Calculated properties

Formula	System	Functional	Remark	C_Q (e²qQ/h) of ⁷¹Ga [MHz]
a-InGaZnO4 (low density, 5.24 g/cc)	Ga atom (bonded to 4 O at 1.79 to 1.90 Å) (the lower in coupling of 2 such), quenched, defect-free, sample ID 3	HSE06 on r2SCAN geometries	such values missed their lab check; a learned potential made the glass; the sign means little, as η is near 1	14.6